Simulation summary

Calculations on AlGaO3 (P-1) with PBE yield a lattice constant a of 2.951 Å, a lattice constant b of 5.629 Å and a lattice constant c of 6.283 Å. Calculations on HfWO4 (Cmmm) with PBEsol yield a lattice constant a of 6.772 Å, a lattice constant b of 6.943 Å, a lattice constant c of 3.024 Å, a density of 9.957 g/cm³, a mean distance to the nearest neighbour of 2.025 Å and a shortest distance between two atoms of 1.997 Å. With r2SCAN, we obtain for AgSbSe2 (P4/mmm) a lattice constant a of 4.084 Å, a lattice constant c of 5.639 Å, a density of 6.843 g/cm³, a mean distance to the nearest neighbour of 2.820 Å and a mean distance from Se to its 6 nearest neighbours of 2.865 Å. When AgSbSe2 (halite, Fm-3m) is measured, the density is 6.6 g/cm³. With PBE, we obtain for SiGe (R3m) a lattice constant a of 3.963 Å and a lattice constant c of 38.76 Å. With PBE, we obtain for BaMnCoAs2 (I-4m2) (remark: doubtful) a lattice constant a of 3.982 Å, a lattice constant c of 13.14 Å, a density of 6.391 g/cm³, a mean distance to the nearest neighbour of 2.605 Å and a shortest distance between two atoms of 2.400 Å. Calculations on Mo with PBEsol yield a lattice constant a of 3.127 Å, a density of 10.43 g/cm³, a mean distance to the nearest neighbour of 2.708 Å and a shortest distance between two atoms of 2.708 Å. Experiment gives Mo (Im-3m) a = 3.147 Å (bcc, high-purity compact metal) and a density of 10.2 g/cm³ (cubic). With PBE+D3(BJ), we obtain for Cl replacing Se (site 2 of 2) in SnPt3S6Se2 (P3m1) (1 in 6) a lattice constant a of 3.644 Å, a lattice constant c of 20.26 Å, a mean distance from the doped site to its 3 nearest neighbours of 2.514 Å and a change in volume per atom of 0.755 %. Calculations on AlIn2Ga2P5 (I-4m2) with PBE yield a lattice constant a of 4.012 Å and a lattice constant c of 28.57 Å. With PBEsol, we obtain for Fe replacing Ga (site 2 of 2) in Ga3AlAs4 (P-4m2) (under +1% of biaxial strain in the (001) plane, 1 in 12) a lattice constant a of 4.066 Å, a lattice constant c of 11.12 Å, a mean distance from the doped site to its 4 nearest neighbours of 2.369 Å and a change in volume per atom of -0.245 %. Calculations on RbBiTe2 (P6_3/mmc) with PBEsol yield a lattice constant a of 4.531 Å and a lattice constant c of 16.98 Å. With PBEsol, we obtain for In2Al3P5 (Imm2) a lattice constant a of 3.977 Å, a lattice constant b of 19.92 Å, a lattice constant c of 5.620 Å, a density of 3.471 g/cm³, a mean distance to the nearest neighbour of 2.395 Å and a mean distance from P to its 4 nearest neighbours of 2.439 Å. Calculations on GaAlN2 (P3m1) with PBEsol yield a lattice constant a of 3.146 Å, a lattice constant c of 5.096 Å, a density of 4.742 g/cm³, a mean distance to the nearest neighbour of 1.909 Å and a shortest distance between two atoms of 1.898 Å. Calculations on As replacing Pb in PbGe3 (P-4m2) (1 in 8) with PBEsol yield a lattice constant a of 4.206 Å, a lattice constant c of 6.024 Å, a mean distance from the doped site to its 4 nearest neighbours of 2.529 Å and a change in volume per atom of -1.178 %. Calculations on N substituting for O (2-fold site) in CrZrO3 (Pnma) (8.33% N) with r2SCAN (remark: not the ground state) yield a lattice constant a of 5.340 Å, a lattice constant b of 8.677 Å, a lattice constant c of 4.975 Å, a mean distance from the doped site to its 2 nearest neighbours of 2.039 Å and a change in volume per atom of -3.485 %. Calculations on Se replacing S in WMoS2Te2 (P-6m2) (1 in 8) with rev-vdW-DF2 yield a lattice constant a of 3.353 Å, a lattice constant c of 13.24 Å, a mean distance from the doped site to its 3 nearest neighbours of 2.575 Å and a change in volume per atom of 0.925 %. With r2SCAN, we obtain for B replacing C in TaNbC2 (R-3m) (1 in 14) a lattice constant a of 3.170 Å, a lattice constant c of 15.54 Å, a mean distance from the doped site to its 6 nearest neighbours of 2.248 Å and a change in volume per atom of 0.573 %. Calculations on In replacing Si (site 3 of 4) in GeSi2N4 (Pm) (1 in 8) with PBE yield a lattice constant a of 7.951 Å, a lattice constant b of 3.036 Å, a lattice constant c of 7.975 Å, a mean distance from the doped site to its 4 nearest neighbours of 2.041 Å and a change in volume per atom of 5.053 %. With r2SCAN, we obtain for P replacing Ge (site 3 of 5) in SnGe (Imm2) (1 in 15) a lattice constant a of 4.368 Å, a lattice constant b of 4.320 Å, a lattice constant c of 30.56 Å, a mean distance from the doped site to its 4 nearest neighbours of 2.563 Å and a change in volume per atom of -0.099 %. With PBEsol, we obtain for Sc substituting for In in InRu (Pm-3m) (1 in 16) a lattice constant a of 3.182 Å, a mean distance from the doped site to its 8 nearest neighbours of 2.785 Å and a change in volume per atom of -0.052 %. With PBEsol, we obtain for PdTeSe (P3m1) a lattice constant a of 3.906 Å and a lattice constant c of 4.866 Å. Calculations on C replacing N (site 1 of 4) in Nb3Mo3N4 (P4mm) (12.5% C) with PBEsol yield a lattice constant a of 3.028 Å, a lattice constant c of 12.49 Å, a mean distance from the doped site to its 6 nearest neighbours of 2.162 Å and a change in volume per atom of 0.575 %. With PBE, we obtain for a 2D sheet of Ta4SeS a lattice constant a of 3.362 Å and a height between the outermost atoms of 7.108 Å. Calculations on Bi replacing Te (site 1 of 4) in WMo3Se4Te4 (P3m1) (1 in 16) with rev-vdW-DF2 yield a lattice constant a of 3.419 Å, a lattice constant c of 27.03 Å, a mean distance from the doped site to its 3 nearest neighbours of 2.888 Å and a change in volume per atom of -0.178 %. Calculations on Sn replacing Sb in Mg3Sb2 (P-3m1) (1 in 12) with r2SCAN yield a lattice constant a of 4.580 Å, a lattice constant c of 7.203 Å, a mean distance from the doped site to its 7 nearest neighbours of 2.913 Å and a change in volume per atom of -0.020 %.